Task: estimate the HSE06 result for a Si atom (bonded to 1 H at 1.49 Å and 3 Si at 2.28 to 2.34 Å; 2.1 Å into the Si from the interface) in a stack of SiO2 on Si(110) (model 2) (remark: one small model of the interface).
Answer: q_Si (IAO, ground state) 0.11 e

Task: estimate the r2SCAN on r2SCAN+rVV10 geometries result for the reaction Si-O + HF → Si-F + H-O of one molecule with one Si-O bond in BSG oxide with a 4:15 B-to-Si atomic ratio (simulation cell Si₃₀B₈O₇₂) (lowest obtained in a survey of bonds of the same type) (remark: the same calculation in r2SCAN+rVV10 missed its lab check on reaction energies; the glass is a bond-switching model).
Answer: energy of reaction from the separated gas molecule and glass, negative when energetically favored -0.92 eV

Task: estimate the LAK with a full core hole on r2SCAN geometries result for an O atom (of a hydroxyl; neighbours In at 2.13 Å (which has 5 O), In at 2.25 Å (6 O), In at 2.53 Å (6 O); H at 0.978 Å; 0.98 Å from the defect) at interstitial H (charge +1; as a hydroxyl; nearest metals In at 2.4 Å, In at 2.6 Å, In at 2.7 Å, Zn at 2.7 Å and In at 3.1 Å) in a-InGaZnO (In:Ga:Zn = 4:1:1) (1 eV line broadening, absolute energy scale set by the measured peak of ZnO) (remark: not checked against measurements; a learned potential made the glass).
Answer: peak absorption cross section at the oxygen K edge (1st peak out of 2) 1.25 Mb and absolute height of the 2nd of 2 peaks in the oxygen K-edge absorption spectrum 0.98 Mb

Q: What does r2SCAN+rVV10 give for Ti(NMe2)4 adsorbed on bare anatase TiO2(101) (molecular adsorption, coverage 0.52 nm⁻²) (remark: partly dissociated, with a bond stretched by over 18%; at best metastable, as a reacted form is lower in r2SCAN+rVV10)?
A: The shortest bond from adsorbate Ti to surface O is 2.17 angstrom, the shortest bond from adsorbate N to surface Ti is 2.09 angstrom, the largest Ti-N bond length change upon adsorption is 0.377 angstrom, the largest C-N bond length change upon adsorption is 0.029 angstrom and the largest C-H bond length change upon adsorption is -0.013 angstrom.

Task: estimate the r2SCAN+rVV10 result for a reconstructed, F-bearing fluorinated monoclinic ZrO₂(-111) surface with 4.5 HF adsorbed per nm² (periodic surface cell, 1.33 nm² in area) (remark: a rebuilt layer, which a real surface needn't reach; from a provisional projection).
Answer: ICOHP_avg of unbroken back bonds to F and O (pre-modification, surface Zr that bonds to 1 added F) -3.83 eV and ICOHP averaged over the intact back bonds from surface Zr carrying 1 added F to its F and O neighbors, after modification -3.70 eV

Q: What does r2SCAN ΔSCF on r2SCAN+rVV10 geometries give for an F atom (in ClF; bonded to Cl) of reacted ClF3 (split into ClF2 (on Ru) and F (on Ru)) on Ru(0001) with one fcc-bound H atom per top-layer Ru atom (adsorbate coverage of 0.99 per nm²) (remark: not checked against measurements; other products may be lower)?
A: The F 1s CLS w.r.t. site-averaged Cl-bound F in ClF₃(g) (adsorbate-free surface WF added) is -4.94 eV, the initial-state part of the F 1s shift (relative to F bonded to Cl in gaseous ClF3, the mean over its unlike such atoms, after adding the adsorbate-free surface's work function) is -1.47 eV and the final-state (screening) part of the F 1s shift (relative to F bonded to Cl in gaseous ClF3, the mean over its unlike such atoms, after adding the adsorbate-free surface's work function) is -3.47 eV.

Task: estimate the r²SCAN result for In on Ga's site in zinc-blende GaP (F-43m) (in its lowest form at each charge) (remark: not checked against measurements).
Answer: one third of the trace of the isotropic elastic dipole tensor, Tr(P)/3, in the 0 charge state (positive if the defect expands the lattice) 5.5 eV

Q: What does PBEsol + Boltzmann transport with a constant relaxation time give for the niobium silicide Nb₃Si (I-4) (r2SCAN-relaxed structure) (remark: the same calculation in r2SCAN missed its lab check on Hall coefficients for a constant mean free path; a component's sign depends on the scattering that is assumed)?
A: The 295 K ordinary Hall coeff. (low field, B along a, − for electrons, + for holes) is -2.24 ×10⁻¹⁰ m³/C, the ordinary weak-field Hall coefficient at 295 K with the field along the c axis (negative for electron-like carriers) is 2.73 ×10⁻¹⁰ m³/C and the ordinary RH at 295 K (low-field limit, directional average, negative if electron-like) is -0.587 ×10⁻¹⁰ m³/C.

Q: What does r²SCAN give for a free-standing 1.78 nm thick (111) film of Ir (Fm-3m) (8 atomic layers, with 7.8 O atoms/nm² adsorbed in an ordered layer on the top face) (remark: not checked against measurements)?
A: The [E(slab + n O) − E(slab) − (n/2) E(O₂)]/n without ZPE is -1.68 eV.

Q: What does HSE06+D3(BJ)//r2SCAN+rVV10 give for Mn_6 cluster on 1L-WS₂ (most favorable adsorption geometry found, cluster unreacted with the surface) (remark: the same calculation in r2SCAN+rVV10 missed its lab check; rests on an intact structure that is metastable against reacting with the surface; the flat form isn't level)?
A: The fragmentation energy into adsorbed clusters of 4 and 2 atoms is 1.60 eV.

Task: estimate the ωB97M-V//ωB97X-D3(BJ) result for gaseous HOCH2CH2OH (name: ethylene glycol).
Answer: O(2p) character of the hole left by vertical ionisation 70 %, C(2p) character of the hole left by vertical ionisation 15 %, H(1s) character of the hole left by vertical ionisation 12 % and root-mean-square radius of the orbital emptied on vertical ionisation 1.4 angstrom

Task: estimate the r²SCAN result for the interstitial-type Frank partial dislocation in indium arsenide InAs (F-43m) ((111) stacking fault bounded by 1/3⟨111⟩ partials running along ⟨110⟩, minimum-energy core found, arrayed dipoles with a core-to-core spacing of 22 Å) (remark: not checked against measurements; the cell has little or no gap, so it may not be converged).
Answer: minimum In-As bond length at the In core 2.57 angstrom, maximum In–As bond length at the In core 2.86 angstrom, shortest In–In bond in the In dislocation core 2.83 angstrom and longest In–In bond length in the In dislocation core 2.90 angstrom

Task: estimate the ωB97M-V//PBE0-D3(BJ) result for the gas-phase reaction SnF3Cl → SnF3 + Cl.
Answer: bond dissociation enthalpy at 298 K 349.0 kJ mol⁻¹, G(products) − G(reactants) at 298 K and 1 bar 309 kJ mol⁻¹, G(products) − G(reactants) at 500 K and 1 bar 281 kJ mol⁻¹ and G(products) − G(reactants) at 700 K and 1 bar 253 kJ mol⁻¹

Task: estimate the rev-vdW-DF2 result for solid-state Ti(C₁₂H₂₃P)₂Cl₄ whose C₁₂H₂₃P unit is written C₁CCC(PC₂CCCCC₂)CC₁ in SMILES (P21/c molecular crystal with 2 formula units in the primitive unit cell) (remark: this method missed its lab check on differences between like compounds; this functional's sublimation energies depend on the pseudopotentials).
Answer: electronic sublimation energy (no vibrational corrections) 212.6 kJ mol⁻¹, heat of sublimation at 298 K (approximated as static energy − 2RT) 207.6 kJ mol⁻¹, rigid-molecule static sublimation energy (in-crystal molecular geometry) 219.9 kJ mol⁻¹ and intramolecular energy change on going from the crystal conformation to the relaxed gas-phase conformation -7.3 kJ mol⁻¹

Task: estimate the transition-state theory on r2SCAN-D4//PBE0-D3(BJ) result for the gas-phase reaction PdCp(allyl) + H2 → Pd(allyl)H + CpH (remark: not checked against measurements; the saddle lies below the separated products; oxidative addition wasn't searched).
Answer: log10 of the reaction frequency per molecule (s⁻¹) in 100 Pa of co-reactant at 200 °C -5.2, log10 of the reaction frequency per molecule (s⁻¹) in 100 Pa of co-reactant at 300 °C -3.5 and log10 of the reaction frequency per molecule (s⁻¹) in 100 Pa of co-reactant at 400 °C -2.4

Task: estimate the PBE0-D3(BJ)//ωB97X-D3(BJ) result for the gas-phase ion-pair formation e⁻ + SeO2 → SeO⁺ + O⁻ + e⁻ (remark: not checked against measurements).
Answer: thermochemical reaction threshold ΔE(0 K) 12.67 eV